cubic CoSi₂ (space group Fm3̄m), fluorite-type structure, under a constant hydrostatic pressure of 4 GPa, in tension along [100], other stresses relaxed, stress and strain counted from the hydrostatic state; DFT-PBEsol; σ_true (tension, ε = 1%) 1.44 GPa; σ_true (tension, ε = 2.5%) 3.38 GPa; σ_true (tension, ε = 5%) 6.29 GPa; σ_true (tension, ε = 7.5%) 9.10 GPa; σ_true (tension, ε = 10%) 11.7 GPa; σ_true (tension, ε = 12.5%) 14.1 GPa
fcc Rh(110) roughened by 0.5 monolayer of its own atoms on random lattice sites, mean of 2 samples, 123 Å² surface cell; DFT-r2SCAN (remark: not checked against measurements); fraction of reflected electrons with conserved in-plane wavevector 0.42; interband reflection probability of electrons 0.44
single Cu atom on freestanding pristine monolayer MoS₂ in the 1H phase, where it lands; r²SCAN+rVV10; Bader charge on the Cu atom 0.48 e; Cu magnetic moment (Hirshfeld) 0.21 μB; total spin moment M_tot 1 μB; closest Cu–S distance 2.22 angstrom; closest Cu–Mo distance 2.75 angstrom
gaseous WEtCl5, name: pentachloro(ethyl)tungsten; ωB97M-V//ωB97X-D3(BJ); W-centred 5d character of the orbital holding the additional electron in the structurally relaxed anion 66 %; Cl-centred 3p character of the orbital holding the additional electron in the structurally relaxed anion 30 %; r_rms of the extra electron's orbital in the relaxed anion 1.8 angstrom
Mo(110) (clean surface), reaction MoOF4 → MoOF3* + F* at a full inhibitor layer of aniline (bound by aniline → C6H6N* + ½ H2; 2.6 per nm²), less one molecule per cell,, 1.54 nm² cell; r²SCAN+rVV10 (remark: not checked against measurements; from a constrained structure, not a true saddle); apparent barrier (transition state vs. separated reactants) -5.06 eV
diamond cubic Si, Ir interstitial defect (Irᵢ), in its lowest form at each charge; DFT-r2SCAN; relaxation volume for q = -1, E_F at the VBM 8.1 Å3; relaxation volume in charge state -1 with the Fermi level at the conduction band minimum 10.9 Å3; biaxial strain coefficient of the formation energy ((001) plane, tensile strain positive) in charge state -1, Fermi energy at the valence-band maximum -62 meV/%; ∂E_form/∂ε for [110] uniaxial loading with free lateral relaxation, tensile strain positive, charge -1, Fermi energy at the VBM -29 meV/%
formation of [Co(H₃SiO₄)(H₂O)₅]⁺ from [Co(H₂O)₆]²⁺ and H₃SiO₄⁻ with release of H₂O in aqueous solution, ligand, in any protonation state: silicate; r²SCAN-D4/SMD//B3LYP-D4 with no outer waters (remark: the same calculation in ωB97M-V/SMD missed its lab check; the method's mean absolute error on like measurements is 8.8 log units); log stability constant (log₁₀ K) at 25 °C 10.5
O-site N dopant in low-density a-InGaZnO₄ (4.75 g/cc), at an O site originally bonded to Ga at 1.83 Å, Zn at 2.00 Å, In at 2.06 Å; DFT-HSE06 (remark: a learned potential made the glass; not checked against measurements, and a related check on crystals missed; one site in one model); ΔE_rxn of O vacancy filling (½N₂ reference, charge 0 → -1, E_F = E_C, negative when favored) 0.11 eV; ΔE_rxn of O vacancy filling (½N₂ reference, charge +2 → -1, E_F = E_C, negative when favored) -0.69 eV